Li5ZrNAs2 (space group P4/mmm) by GGA-PBEsol -> volume 14.9 Å³/atom